Computed values

Within HSE, WMoGe$_4$(010) surface (Cmmm) (t$_{film}$ = 16.4 Å) is found to have a theoretical band gap of 0.0 eV.